DFT results

formula, symmetry, case, functional, remark, highest zone-center phonon [cm⁻¹]
orthorhombic Sc₃Se₂S, Immm, -, HSE12s, without LO-TO splitting, 386
La2PbSnO6, R-3, -, PET-MAD-S 1.6 (machine-learned potential), without LO-TO splitting, 595
cubic Ca₂Sc₆O, Fm3̄m, -, HSE06, without LO-TO splitting, 271
trigonal Eu₂O₂Se, P3̄m1, -3% uniaxial deformation along [112̄0], SevenNet-l3i5 (machine-learned potential), without LO-TO splitting, 364
trigonal ordered Ba₀.₅Sr₀.₅CaOSe, P3m1, -, MACE-MPA-0 (machine-learned potential), without LO-TO splitting, 534
Mg2Zn3S2Se3, R3m, -, PBEsol, without LO-TO splitting, 374
hexagonal Rb₃P, P6₃/mmc, -, MACE-MPA-0 (machine-learned potential), without LO-TO splitting, 139
cubic Cs₂NaCdF₆, Fm3̄m, -, HSE06, without LO-TO splitting, 389
tetragonal RuAl₂, I4/mmm, -, AM05+SOC, without LO-TO splitting, 453
B4PAs2Sb, R3m, "+1% biaxial strain in the (11-20) plane, other dimensions held", SevenNet-l3i5 (machine-learned potential), without LO-TO splitting, 717
Mn2CdZnO4, I-42m, on the lattice of Mg2CdZnO4, PET-OMat-S (machine-learned potential), without LO-TO splitting, 533
cubic PdGeTe, F4̄3m, -, HSE06, without LO-TO splitting, 130
monoclinic Li₃BrICl, Cc, -0.75% biaxial strain parallel to (100), r2SCAN, without LO-TO splitting, 370
Cd4SeTe3, Pm, -1% biaxial strain in the (001) plane, r2SCAN, without LO-TO splitting, 175
monoclinic La₂Ba₂S₃OCl₂, Pm, -, r2SCAN, without LO-TO splitting, 383
antiperovskite Ca₃NBi, -, P = 0.5 GPa, PBEsol, without LO-TO splitting, 304